TlCaBiF6 in P-31c by r2SCAN => ⟨V_Bader⟩(Tl) 32.8 Å3, ⟨V_Bader⟩(Ca) 12.1 Å3, ⟨V_Bader⟩(Bi) 18.4 Å3, ⟨V_Bader⟩(F) 18.8 Å3
C18H13N5 in P-1 by r2SCAN+rVV10 => ⟨V_Bader⟩(C) 9.8 Å3, ⟨V_Bader⟩(H) 6.3 Å3, ⟨V_Bader⟩(N) 19.7 Å3
LiAcSbH in P3m1 by r2SCAN => ⟨V_Bader⟩(Li) 3.5 Å3, ⟨V_Bader⟩(Ac) 26.4 Å3, ⟨V_Bader⟩(Sb) 44.2 Å3, ⟨V_Bader⟩(H) 11.0 Å3
Hf2BiP in R3m by r2SCAN => ⟨V_Bader⟩(Hf) 15.1 Å3, ⟨V_Bader⟩(Bi) 31.8 Å3, ⟨V_Bader⟩(P) 23.2 Å3
Na2UF6 in Immm by r2SCAN+U => ⟨V_Bader⟩(Na) 8.3 Å3, ⟨V_Bader⟩(U) 16.2 Å3, ⟨V_Bader⟩(F) 15.2 Å3
Fe3NiPd12 in P4/mmm by r2SCAN => ⟨V_Bader⟩(Fe) 10.7 Å3, ⟨V_Bader⟩(Ni) 11.4 Å3, ⟨V_Bader⟩(Pd) 15.5 Å3
Fr4ZnAs2 in R-3m by r2SCAN+rVV10 => ⟨V_Bader⟩(Fr) 47.3 Å3, ⟨V_Bader⟩(Zn) 24.4 Å3, ⟨V_Bader⟩(As) 48.8 Å3
Zr2Zn2Ga in Cmmm by r2SCAN => ⟨V_Bader⟩(Zr) 16.2 Å3, ⟨V_Bader⟩(Zn) 17.0 Å3, ⟨V_Bader⟩(Ga) 21.3 Å3